DFT results

| Crystal | Symmetry | Method | Remark | Highest Γ-point phonon frequency [cm^-1] |
|---|---|---|---|---|
| yavapaiite-type BaGe(PO4)2 | C2/m, #12 | r2SCAN meta-GGA | without LO-TO splitting | 1193 |
| AgRu3O12 | R3c, #161 | r2SCAN meta-GGA | has imaginary modes; without LO-TO splitting | 971 |
| NbTeS4 | P-1, #2 | r²SCAN+rVV10 | without LO-TO splitting | 544 |
| SrCu2Te2 | P-3m1 | r²SCAN+rVV10 | has imaginary modes; without LO-TO splitting | 150 |
| AgSnTeS4 | Imma | r2SCAN meta-GGA | has imaginary modes; without LO-TO splitting | 290 |
| SiSeS | Ima2, #46 | r²SCAN+rVV10 | without LO-TO splitting | 589 |
| HfNiSi | Pnma, #62 | r2SCAN meta-GGA | without LO-TO splitting | 405 |
| Sr2RhZrO6 | P-1 | r2SCAN meta-GGA | has imaginary modes; without LO-TO splitting | 802 |
| Sn(PO4)F | Pnma, #62 | r2SCAN meta-GGA | without LO-TO splitting | 1178 |
| RhS2O6F2 | P-1 | r²SCAN+rVV10 | without LO-TO splitting | 1279 |
| GeRuS | Pmn21 | r2SCAN meta-GGA | without LO-TO splitting | 431 |
| YAg3F6 | R-3c, #167 | r2SCAN meta-GGA | has imaginary modes; without LO-TO splitting | 490 |